First-principles data

At the HSE06 level, substitutional tungsten on the hafnium site adjacent to substitutional tin on the hafnium site in m-HfO2 (charge -2, spin 1, about C1 symmetry, nucleus: O with 1 W at 1.99 Å, 1 Hf at 2.04 Å and 1 Sn at 2.28 Å, 1.99 Å from the atom with the most spin) shows a principal component of A(¹⁷O) with the smallest absolute value of 0.91 MHz, a ¹⁷O A-tensor eigenvalue of intermediate magnitude of 4.57 MHz, an oxygen-17 hyperfine interaction tensor eigenvalue farthest from zero of -5.26 MHz and a core-polarization contribution to the ¹⁷O isotropic hyperfine coupling constant of 1.70 MHz.
According to HSE06, Ag on Al's site in alpha-Al2O3 in R-3c (charge 0, spin 1, about C3 symmetry, nucleus: O with 3 Al at 1.84 to 1.99 Å and 1 Ag at 2.13 Å, 2.13 Å from the atom with the most spin, mean of 3 alike) has a principal component of A(¹⁷O) with the smallest absolute value of -12.9 MHz, a ¹⁷O A-tensor eigenvalue of intermediate magnitude of -12.9 MHz, an oxygen-17 hyperfine interaction tensor eigenvalue farthest from zero of -62.0 MHz and a core-polarization contribution to the ¹⁷O isotropic hyperfine coupling constant of 13.2 MHz.